{"formula": "Ti3NbC2", "sg": "R-3m, #166", "case": "isolated Te impurity", "xc": "DFT (r2SCAN)", "C-site substitutional solution enthalpy of Te [eV]": 2.23, "heat of solution of tellurium on the carbon sublattice at the solubility limit [eV]": 4.00, "misfit volume of substitutional tellurium on the carbon sublattice [Å³]": 15.5}
{"formula": "Ta3C", "sg": "R-3m, #166", "case": "isolated Te impurity", "xc": "DFT (r2SCAN)", "C-site substitutional solution enthalpy of Te [eV]": 6.42, "heat of solution of tellurium on the carbon sublattice at the solubility limit [eV]": 7.24, "misfit volume of substitutional tellurium on the carbon sublattice [Å³]": 21.6}